## C2H6 adsorbed at the bare (10-10) facet of GaN, non-dissociative adsorption, θ = 1.01 nm⁻²
r²SCAN+rVV10 results
substrate deformation energy E_def,sub: 0.01 eV
energy cost of distorting the adsorbate from its free geometry to its adsorbed geometry: 0.05 eV
adsorbate-slab interaction energy, excluding deformation energies: -0.48 eV
nonlocal dispersion contribution to the adsorption energy: -0.21 eV

## Mo(OH)Cl4/Mo3Si(110) (Si-terminated)
rev-vdW-DF2 results
shortest Mo–Si bond length between adsorbate and surface: 2.72 angstrom
shortest Mo(adsorbate)–Mo(surface) bond length: 2.75 angstrom
shortest Cl–Mo bond length between adsorbate and surface: 2.55 angstrom
shortest Cl–Si bond length between adsorbate and surface: 2.28 angstrom
shortest O–Si bond length between adsorbate and surface: 1.76 angstrom
longest Mo–Cl bond in the adsorbed species: 2.50 angstrom

## amorphous Al2O3 with 7.2 OH per nm², reaction [C2H5O]* + MoCl5 → Cl* + [C2H5O]MoCl4 at a full inhibitor layer of ethanol (bound by EtOH + OH* → C2H5O* + H2O; 5.4 per nm²), less one molecule per cell,, 1.11 nm² cell
r²SCAN+rVV10 results
remark: not checked against measurements; one patch of a glass that a learned potential made; the slab has a lower form
ΔE_rxn (separated reactants → separated products): 0.24 eV

## bare Ir(111), reacted HCHO (split into CHO (on Ir) and H (on Ir)), coverage 0.98 per nm²
r²SCAN on r²SCAN+rVV10 geometries results
remark: other products may be lower
work function after adsorption: 5.27 eV

## second saddle point along the path for aqueous-phase Si–N cleavage by HF2⁻ in a Si(NH2)3–NHSiF3 cluster representing silicon nitride, 3 further explicit waters, etchant at 1 mol/L, associative path; at this point: 2 H transfers
B3LYP-D4/C-PCM results
length of the Si–N bond to the leaving group: 1.866 angstrom
magnitude of the imaginary vibrational frequency: 1045 cm^-1

## the first transition state in the aqueous cleavage of the Hf-N bond of Hf(OH)3-NHHf(OH)3 (a cluster model of the oxidised surface of a nitride of Hf) by HF2⁻, 3 further explicit waters, etchant at 1 mol/L, a path on which the metal first binds the new group; at this point: Hf-F forms
ωB97M-V/SMD//B3LYP-D4 results
Wiberg bond order (WBO) of the hafnium–nitrogen bond to the leaving group: 0.51
intrinsic atomic orbital partial charge on the central hafnium atom: 1.79 e
intrinsic atomic orbital (IAO) charge of the departing nitrogen: -0.99 e
Wiberg bond order of the Hf–F bond being formed: 0.08

## amorphous form of InGaZnO4, O atom (bonded to 1 Ga and 3 Zn; 3.17 Å from the defect) at an O vacancy (charge +2; the missing O was bonded to 3 In and 1 Zn; nearest metals Zn at 1.7 Å, In at 2.2 Å, In at 2.3 Å, Ga at 3.1 Å and Ga at 3.3 Å)
r²SCAN results
remark: not checked against measurements; a learned potential made the glass; includes a lasting rearrangement of the glass; without the cell's charged background, about 0.2 eV higher per unit of positive charge; with the core hole its sign may differ
initial-state contribution to the O 1s binding energy shift from the average over O atoms in the defect-free film: 0.59 eV
change in the atom's initial-state O 1s binding energy on introducing the defect: -0.41 eV

## wurtzite AlN alloyed with In and Gd at 4.17% and 4.17% of the cation sites, respectively, fully relaxed, single Al44In2Gd2N48 SQS
GGA-PBEsol results
remark: the same calculation in r2SCAN+rVV10 missed its lab check
electromechanical coupling factor kt²: 7.7 %

## isolated Ir adatom on Rh(111) under 3% biaxial compressive strain
RPBE results
remark: the same calculation in r2SCAN+rVV10 missed its lab check on metal adatoms; functionals disagree on its spin
adsorption energy referenced to the isolated gas-phase atom (negative if bound): -4.381 eV

## Mo(110) (clean surface), reaction Ru(dmbd)(CO)3 → Ru(CO)3* + dmbd* (Ru(dmbd)(CO)3 = tricarbonyl(2,3-dimethylbutadiene)ruthenium), 1.12 nm² slab cell, gas phase at 10 Pa
transition-state theory on optB88-vdW//r²SCAN+rVV10 results
remark: r2SCAN+rVV10 missed its lab check on sticking probabilities; from a constrained structure, not a true saddle; with estimated vibrations
Arrhenius activation energy referenced to the adsorbed state at 250 °C: 0.98 eV
log10[k(250 °C)/s⁻¹] for the adsorbed precursor state reacting: 3.5
log10 of the reverse rate constant in s⁻¹ at 250 °C: -0.2
log10 of the reaction probability at 250 °C: 0.0

## monolayer MoS2, one impact of a neutral 25 eV He atom, incident along the normal, aimed at a point 0.1 Å from the highest Mo atom, on a line that passes 1.77 Å from S at the top and 1.80 Å from S at the top, slab at 0 K, depths below the host's highest atom, negative above it
r²SCAN molecular dynamics results
remark: one trajectory, not a mean
projectile depth at 12.5 fs: 0.25 angstrom
projectile depth at 14.9 fs: -0.41 angstrom
projectile depth at 17.1 fs: -1.06 angstrom
projectile depth at 19.1 fs: -1.72 angstrom
projectile depth at 21.2 fs: -2.37 angstrom

## W(110) (clean surface), reaction [C5H4N]* + Hf(NEtMe)4 → NEtMe* + [C5H4N]Hf(NEtMe)3* (Hf(NEtMe)4 = tetrakis(ethylmethylamido)hafnium) at a full inhibitor layer of pyridine (bound by pyridine → C5H4N* + ½ H2; 4.7 per nm²), less one molecule per cell,, 1.48 nm² slab cell, gas phase at 10 Pa
transition-state theory on optB88-vdW//r²SCAN+rVV10 results
remark: not checked against measurements; from a constrained structure, not a true saddle; the product can fall back, so it assumes a further step that takes 1 s; with estimated vibrations
log10 of the site-normalized net reaction rate in s⁻¹ at 150 °C, with competing channels neglected: -34.3
log10 of the site-normalized net reaction rate in s⁻¹ at 250 °C, with competing channels neglected: -31.6
log10 of the site-normalized net reaction rate in s⁻¹ at 350 °C, with competing channels neglected: -29.8

## NEt3 adsorbed on amorphous HfO2 with 6.7 OH per nm², non-dissociative adsorption, θ = 0.84 nm⁻²
r²SCAN+rVV10 results
remark: one small patch, and a learned potential made the glass
Q_Bader(adsorbate), net: 0.02 e
adsorbate-induced shift of the vacuum level: -0.35 eV

## gaseous SiMe(OiPr), name: isopropoxo(methyl)silicon
ωB97M-V//ωB97X-D3(BJ) results
remark: not checked against measurements
AIE: 7.75 eV

## methylated amorphous SiO2 with 2.8 Si-CH3/nm² and 1.4 OH/nm² (model of SiOCH), reaction [CO2]H* + RuO4 → [CO2]ORuO2(OH)* at a full inhibitor layer of HCOOH (bound by HCOOH + OH* → CHO2* + H2O; 1.4 per nm²), 1.45 nm² slab cell, gas phase at 10 Pa
transition-state theory on r²SCAN+rVV10 results
remark: not checked against measurements; one patch of a glass that a learned potential made; the slab may have a lower form; with estimated vibrations
Arrhenius activation energy referenced to the adsorbed state at 250 °C: 0.78 eV
log10 of the attempt frequency for reaction from the adsorbed state in s⁻¹ at 250 °C: 11.9
log10[k(250 °C)/s⁻¹] for the adsorbed precursor state reacting: 4.3
log10 of the reverse rate constant in s⁻¹ at 250 °C: -7.6
log10 of the reaction probability at 250 °C: -6.8

## gas-phase reaction HfCl3(O2CH) → HfHCl3 + CO2
PBE0-D3(BJ) results
transition-state imaginary wavenumber (magnitude): 262 cm^-1
R_TS(C-H) for bond breaking: 1.845 angstrom
R_TS(Hf-O) for bond breaking: 3.799 angstrom
forming Hf-H bond length in the transition state: 1.876 angstrom

## amorphous In-Ga-O with In:Ga = 2:1, interstitial H (charge 0; as H on metal; nearest metals In at 2.1 Å, Ga at 2.7 Å, In at 2.8 Å, In at 3.2 Å and Ga at 3.2 Å)
HSE06 on r²SCAN geometries results
remark: not checked against measurements; a learned potential made the glass; the structure isn't a minimum in HSE06; this form is never the stable one in HSE06
second-moment width √M_2 of the full In, Ga and H ESR hyperfine envelope: 26.2 mT
rms width of the whole ESR spectrum from In, Ga and H hyperfine coupling with the dominant nucleus omitted: 18.8 mT
spin PR (fraction of the ~180-atom supercell): 0.018

## amorphous indium gallium zinc oxide with an atomic ratio of In:Ga:Zn = 4:2:3, In atom (bonded to 5 O; 3.15 Å from the defect) at an O vacancy holding one H (charge +1; as H on metal; the missing O was bonded to 2 In and 1 Ga; nearest metals Ga at 1.6 Å, In at 2.1 Å, In at 2.9 Å, In at 3.1 Å and Ga at 3.2 Å)
r²SCAN results
remark: such values missed their lab check, which had only other elements; a learned potential made the glass
¹¹⁵In quadrupolar coupling constant C_Q: 200 MHz
electric field gradient asymmetry parameter: 0.14

## Al2O3 on InGa3Zn2O8 (both amorphous), Ga atom (bonded to 4 O at 1.83 to 1.90 Å; 5.6 Å into the amorphous InGa3Zn2O8 from the interface) in a stack
HSE06 ΔSCF results
remark: atoms' shifts narrowly missed their lab check; one small model of the interface
Ga 2p CLS vs. mean BE inside a-InGa3Zn2O8: 0.24 eV

## β-Si3N4(0001) surface with OH and NH densities of 6.0 and 6.0 nm⁻², respectively, pyridine adsorbed, surface cell area 1.50 nm²
transition-state theory on ωB97M-V//r²SCAN+rVV10 results
remark: not checked against measurements; the slab has a lower form
activation energy of non-dissociative desorption at 250 °C (Arrhenius): 0.67 eV
log10 of the rate coefficient for molecular desorption in s⁻¹ at 150 °C: 8.4
log10 of the rate coefficient for molecular desorption in s⁻¹ at 250 °C: 9.9
log10 of the rate coefficient for molecular desorption in s⁻¹ at 350 °C: 10.9
log10 of the rate coefficient for molecular desorption in s⁻¹ at 450 °C: 11.7

## gas-phase reaction InMe2(NEt2) → InMe(NEt2) + Me
a collision-limit estimate on ωB97M(2)//PBE0-D3(BJ) results
remark: not checked against measurements
log10 of the upper limit to the high-pressure-limit rate constant (s⁻¹) at 200 °C: -11.5
log10 of the upper limit to the high-pressure-limit rate constant (s⁻¹) at 300 °C: -6.2
log10 of the upper limit to the high-pressure-limit rate constant (s⁻¹) at 400 °C: -2.5

## amorphous Ga-Zn oxide (Ga:Zn = 1:2), Zn atom (neighbours O at 1.91, 1.92 and 1.95 Å; H at 1.66 Å; nearest metal Zn at 2.81 Å; 1.66 Å from the defect) at an O vacancy holding two H (charge 0; as two H on metals; the missing O was bonded to 2 Ga and 1 Zn; nearest metals Ga at 1.8 Å, Zn at 2.0 Å, Zn at 2.5 Å, Zn at 2.6 Å and Zn at 3.5 Å)
HSE06 ΔSCF on r²SCAN geometries results
remark: not checked against measurements; a learned potential made the glass; includes a lasting rearrangement of the glass
Zn 2p XPS binding energy shift vs. the mean over Zn atoms in the defect-free film: -0.34 eV

## EtSH adsorbed on Ru(0001), with a quarter layer of O in hcp hollows (2×2), non-dissociative adsorption, θ = 0.99 nm⁻²
r²SCAN+rVV10 results
remark: not checked against measurements
energy of adsorption, negative when adsorption is favorable: -1.71 eV

## the reaction HMe-amd* → Me-amd* + H* on Cu(111), HMe-amd: N,N'-dimethylacetamidine, Me-amd: N,N'-dimethylacetamidinate
r²SCAN+rVV10//rev-vdW-DF2 results
remark: not checked against measurements
Δ_rE for separately adsorbed species: -0.19 eV

## a free-standing (001) film of 4 cation layers cut from polar orthorhombic (Pca21) Hf0.5Zr0.5O2, polar axis c, Hf and Zr in alternate planes, with 2 H2O taken up on each face per 26 Å² cell, faces named by its polarization as cut
HSE06 on r²SCAN+rVV10 geometries results
remark: the same calculation in r2SCAN+rVV10 missed its lab check; the film left that phase as it relaxed, and what it became depends on the search; rough, as the bare film leaves this phase
ΔE_ads per H2O vs. the bare slab (exothermic if negative): -1.224 eV

## 4H-SiC (P63mc), Ni on Si's site, 4H polytype, charge -1, spin 3/2, on the hexagonal site of Si, about C3v symmetry, nucleus: Si with 4 C at 1.85 to 1.90 Å, 3.08 Å from the atom with the most spin, mean of 3 alike
r²SCAN on HSE06 geometries results
remark: the isotropic part lacks core polarization
isotropic part of the ²⁹Si hyperfine tensor: -0.81 MHz
anisotropic ²⁹Si hyperfine constant b (A∥ = a + 2b): -0.56 MHz

## amorphous MoO3 with 4.1 × 10¹⁴ OH/cm² (model of Mo native oxide), reaction O-H* + Hf(NMe2)4 → O-Hf(NMe2)3* + HNMe2 (Hf(NMe2)4 = tetrakis(dimethylamido)hafnium), surface cell area 1.46 nm²
HSE06-D3(BJ)//r²SCAN+rVV10 results
remark: not checked against measurements; its electronic state is in doubt; one patch of a glass that a learned potential made
ΔE_rxn (separated reactants → separated products): -1.86 eV
net reaction energy with reactants and products at infinite separation and the surface annealed: -2.10 eV

## amorphous In-Zn oxide (In:Zn = 2:1), In atom (bonded to 6 O; 3.46 Å from the defect) at an O vacancy holding one H (charge +1; as H on metal; the missing O was bonded to 3 In; nearest metals In at 1.8 Å, In at 2.1 Å, In at 3.5 Å, In at 3.6 Å and In at 3.6 Å)
r²SCAN results
remark: not checked against measurements; a learned potential made the glass; includes a lasting rearrangement of the glass; without the cell's charged background, about 0.2 eV higher per unit of positive charge; with the core hole its sign may differ
initial-state contribution to the In 1s binding energy shift from the average over In atoms in the defect-free film: -0.15 eV
change in the atom's initial-state In 1s binding energy on introducing the defect: 0.15 eV

## Si(100)-(2×1), with one Cl on each dimer atom, etch step (*Si)2GeCl2 → the surface without it + GeCl2(g) (GeCl2 leaving; once the site has reacted with 1 Cl2; Ge in place of the reacting Si atom), 1.18 nm² cell
transition-state theory on RPBE//r²SCAN+rVV10 results
remark: r2SCAN+rVV10 missed its lab check on barriers; includes the strain of a crowded layer
log10 of the rate constant for crossing the barrier (in s⁻¹) at 25 °C: 1.2
log10 of the rate constant for crossing the barrier (in s⁻¹) at 250 °C: 6.3
log10 of the rate constant for crossing the barrier (in s⁻¹) at 600 °C: 9.1

## amorphous indium gallium zinc oxide with an atomic ratio of In:Ga:Zn = 2:1:1, O atom (bonded to 1 In, 1 Ga and 2 Zn; 3.28 Å from the defect) at an O vacancy (charge 0; the missing O was bonded to 1 In and 2 Ga; nearest metals In at 1.5 Å, Ga at 1.7 Å, Ga at 2.8 Å, Zn at 3.2 Å and Zn at 3.3 Å)
HSE06 on r²SCAN geometries results
remark: such values missed their lab check; a learned potential made the glass
nuclear quadrupole coupling constant C_Q of ¹⁷O: 2.79 MHz

## Ga2O3 (C2/m, no. 12), slip on (100) with slip vector [001], interplanar spacing at the slip plane 1.82 Å, lattice parameters b < c < a
r²SCAN results
remark: not checked against measurements
unstable stacking-fault energy, relaxed only along the normal: 1535 mJ/m²
fraction of the full slip at which the generalized stacking fault energy peaks, relaxed only along the normal: 0.72
peak restoring shear stress from the GSFE curve, normal-only relaxation: 22.18 GPa

## Sn substituting for Ga, with F added, near the a-Al2O3/a-InGaZnO4 interface, in the amorphous InGaZnO4, 6.9 Å away from interface 1
HISS results
remark: one site in one model; includes a wider rearrangement of the stack; not checked against measurements
F binding energy with E_F at the valence band edge of a-InGaZnO4 (free-atom reference, positive = bound): 0.74 eV
binding energy of F relative to a free F atom (positive if bound), Fermi level at midgap of amorphous InGaZnO4: 2.51 eV
binding energy with respect to atomic F (positive = exothermic binding) at E_F = E_C of amorphous InGaZnO4: 4.29 eV